| formula | system | method | remark | barrier height from the adsorbed reactant to the transition state [eV] |
|---|---|---|---|---|
| reaction Ru(cod)(CO)3* → Ru(cod)(CO)2* + CO* on Ru(0001) precovered with 7.5 NH per nm² | 1.59 nm² cell, cod: 1,5-cyclooctadiene | optB88-vdW//rev-vdW-DF2 | the same calculation in rev-vdW-DF2 missed its lab check on clean surfaces' barriers; it may split as it lands; the layer has a lower arrangement that the search missed | 0.04 |